Computed values

We ran r²SCAN on Zr3NiSi3 (space group C2/m) and found that its total magnetic moment per atom is 0.00 Bohr magnetons per atom.
When BiIrO4 (space group P21/c) is calculated with r²SCAN, the enthalpy of formation is -1.01 eV atom⁻¹.
When EuHg4P12Te (space group P-6) is calculated with r²SCAN+rVV10, the bulk modulus B is 37 GPa.
We ran r²SCAN on Co5Rh16Ge7 (space group P4/mmm) and found that its bulk modulus B is 208 GPa.
We ran r²SCAN on the (001) Ca3AsTe surface (space group I4/mmm) and found that its surface energy γ is 0.27 J/m2.
We ran r²SCANh on In2Ga13RhO24 (space group P-1) and found that its total magnetic moment per atom is 0.00 Bohr magnetons per atom.
When Fe4AsP3 (space group Pm) is calculated with r²SCAN, the crystallographic density Dx is 6.79 g/cm^3, the formation energy ΔEcp relative to the most competing phases is 29 meV/atom, the energy of cohesion is 4.30 eV atom⁻¹ and the N(EF) is 0.10 per eV per atom.
We ran r²SCAN on CsLi4Mg2V3Si12O36 (space group C2) and found that its crystallographic density Dx is 2.77 g/cm^3, its formation energy ΔEcp relative to the most competing phases is 6 meV/atom and its energy of cohesion is 6.03 eV atom⁻¹.
We ran r²SCANh on TlSb31O48 (space group P1) and found that its enthalpy of formation is -1.35 eV atom⁻¹.
We ran r²SCAN on In2Hf3N4 (space group P-3m1) and found that its enthalpy of formation is -1.38 eV atom⁻¹.
We ran rev-vdW-DF2 on GaO (space group P63/mmc) and found that its enthalpy of formation is -1.53 eV atom⁻¹.
When Rh2Se3 (space group R-3) is calculated with r²SCAN+rVV10, the enthalpy of formation is -0.46 eV atom⁻¹.
We ran r²SCANh on BaMg2Ga2N4 (space group P4/m) and found that its calculated band gap is 2.86 eV.
When Ba2NbO4 (space group I4/mmm) is calculated with r²SCAN+rVV10, the crystallographic density Dx is 6.43 g/cm^3, the formation energy ΔEcp relative to the most competing phases is 3 meV/atom, the energy of cohesion is 6.32 eV atom⁻¹ and the N(EF) is 0.29 per eV per atom.
When Bi(HSeO3)(SeO3) (space group Cc) is calculated with r²SCAN+rVV10, the total magnetic moment per atom is 0.00 Bohr magnetons per atom.
When Cs3VMo2(SO4)6 (space group P-3) (gap: HSE06, wavelength: 589, thickness: 500) is calculated with r²SCAN+U with independent particles and HSE06's gap, at 589 nm, the n at 589 nm (for ħω < direct Eg) is 1.70 and the birefringence at 589 nm (if below the direct band gap) is 0.005.
When the (100) ScAlO3 surface (space group C2/m) is calculated with the study of adsorption in HSE06+D4 (starting from r²SCAN's structures), the energy change on fluorine adsorption using the HSE06 hybrid functional with Grimme's D4 dispersion is 2.42 eV.
When LaInTeO6 (space group P-31c) is calculated with r²SCAN, the shear modulus is 54 GPa and the elastic modulus is 142 GPa.
When Ho3BiS6 (space group Ia-3) is calculated with r²SCAN (remark: 4f levels left out), the calculated band gap is 2.15 eV.
We ran r²SCAN+U on Ni10Co5O16 (space group R-3m) and found that its ΔG_OH* is 1.38 eV, its η_OER is 0.57 V and its ΔG_O* − ΔG_OH* is 1.80 eV.
When the (110) surface of SrSnTe2 (space group P4/mmm) is calculated with r²SCAN, the surface energy γ is 0.25 J/m2.
When NaNbO3 (space group Pnma) is calculated with r²SCAN, the total magnetic moment per atom is 0.00 Bohr magnetons per atom.
When 2H-VTe2 is calculated with r²SCAN+rVV10, the bulk modulus B is 34 GPa.
When CaPtBi (space group F-43m) is calculated with r²SCAN+rVV10, the shear modulus is 29 GPa and the elastic modulus is 78 GPa.
When GdTi14Ge16TaO48 (space group R3) is calculated with r²SCAN+U+rVV10, the calculated band gap is 1.33 eV.
When Bi2SeS2 (space group R-3m) is calculated with HSE06+D3, the total magnetic moment per atom is 0.00 Bohr magnetons per atom.
When the (001) ZrW2N4 surface (space group Pbcn) is calculated with r²SCAN, the surface energy γ is 2.71 J/m2.
We ran r²SCAN on Ca3TeO6 (space group R3) and found that its crystallographic density Dx is 4.27 g/cm^3, its formation energy ΔEcp relative to the most competing phases is 32 meV/atom and its energy of cohesion is 5.14 eV atom⁻¹.
When HgZn3Te4 (space group P-43m) is calculated with HSE06, the calculated minimum direct band gap is 1.60 eV.
We ran r²SCAN on Pt4CuB2 (space group P-3m1) and found that its crystallographic density Dx is 16.14 g/cm^3, its formation energy ΔEcp relative to the most competing phases is 105 meV/atom, its energy of cohesion is 5.73 eV atom⁻¹ and its N(EF) is 0.56 per eV per atom.
When the (212) surface of ZrIrPt2 (space group P4/mmm) is calculated with r²SCAN, the surface energy γ is 2.46 J/m2.
We ran r²SCAN on L12 YAl3 and found that its bulk modulus B is 82 GPa.